Simulation summary

Calculations on Hf2S2SeTe (space group Cm) (Cm order with 50% unlike pairs) with r2SCAN+rVV10 (remark: doubtful: a label or description may not fit the structure that was computed) yield a total energy with respect to the Pm configuration with 60% unlike-atom pairs of -7.703 meV atom⁻¹.